{"compound": "Rh deposition on an Rh(100) substrate by thermal ALD with sequential exposures to Rh(CH2CHCH2)(CO)2 and then H2", "system": "doses: 10 Pa for 2 s then 100 Pa for 10 s, with 5 s purges", "method": "a mean-field microkinetic model on rev-vdW-DF2 (worse than guessing on published processes)", "remark": "this model missed its lab check; the model has no sink for the precursor's carbon, so any that stays limits growth; saturation is unsure, as dense layers rebuild the surface; self-limited growth", "net growth per cycle of rhodium at a deposition temperature of 100 °C [atoms/nm²]": 0.30, "net growth per cycle of rhodium at a deposition temperature of 200 °C [atoms/nm²]": 1.8, "net growth per cycle of rhodium at a deposition temperature of 300 °C [atoms/nm²]": 2.1, "net growth per cycle of rhodium at a deposition temperature of 400 °C [atoms/nm²]": 2.1}